Simulation summary

## a free-standing (-111) film of 6 cation layers cut from monoclinic (P21/c) ZrO2, bare, doped with 1 Sr for Zr and 1 O vacancy per 44 Å² cell, dopants in the outermost cation layer
r2SCAN+rVV10 results
remark: this method missed its lab check
segregation energy from the film's middle (negative if favorable): -2.407 eV per Sr

## free-standing (100) slab of polar orthorhombic (Pca21) Hf0.5Zr0.5O2 with 6 cation layers, polar axis c, Hf and Zr in alternate planes, 1×2 cell, bare, doped with 1 Sr for Hf and 1 O vacancy per 51 Å² cell, dopants in the second cation layer at the face with the lower vacuum level before doping
PBEsol on r2SCAN+rVV10 geometries results
remark: the same calculation in r2SCAN+rVV10 missed its lab check; includes a lasting rearrangement of the host
segregation energy from the film's middle (negative if favorable): -0.724 eV per Sr